First-principles data

When orthorhombic NbLiRb₂Se₄ [Fddd, #70] is calculated with HSE06 hybrid DFT, the calculated smallest direct band-gap energy Eg,dir is 2.52 eV and the calculated energy gap including spin-orbit interaction is 2.44 eV. When rhombohedral VNbF₆(011̄2) surface [R3̄, #148] is calculated with r2SCAN+rVV10, the IP is 4.5 eV.